Simulation summary

1. sodium indium titanium fluoride NaInTiF6 in P312, No. 149, oxygen-on-fluorine substitution, substitution level 1/18: r2SCAN net spin moment of the cell 1 μB, largest spin moment on one atom 0.172 μB
2. YSc4N5 in I4/m, (100) surface, 7.2 Å film: PBEsol electron affinity 2.95 eV
3. AgVF6 in R-3, Hg substituting for Ag, 1 in 4: r2SCAN lattice constant a 5.135 Å, change in volume per atom -0.378 %
4. InAl2N3 in Cc, neutral N vacancy (site 2 of 3), 36-atom cell: LDA (remark: doubtful: the moment doesn't fit the electron count, so bands are partly filled on this k-mesh) net spin moment of the cell 0.837 μB, largest spin moment on one atom 0.058 μB